{"formula": "H-containing O vacancy near the interface of Al2O3 on an As-terminated In0.5Ga0.5As(001) surface", "case": "1.8 Å into the amorphous Al2O3 from interface 1, the upper As-terminated (001) face of In0.5Ga0.5As against Al2O3", "xc": "HISS", "remark": "one site in one model; a metastable level in HSE06; the same calculation in HSE06 missed its lab check", "transition level above valence band of In0.5Ga0.5As (0/-1) [eV]": 0.54}
{"formula": "In on P's site near the interface of pseudomorphic In0.5Ga0.5As on InP(001)", "case": "5.2 Å into the InP from interface 1, at a site bonded to 4 In", "xc": "HISS", "remark": "one site in one model; the same calculation in HSE06 missed its lab check", "transition level above valence band of In0.5Ga0.5As (+1/0) [eV]": 0.25, "transition level above valence band of In0.5Ga0.5As (0/-1) [eV]": 0.60}